{"formula": "Ag4TaNb3O12", "sg": "#229", "xc": "DFT (PBEsol)", "calculated bandgap energy [eV]": 1.53}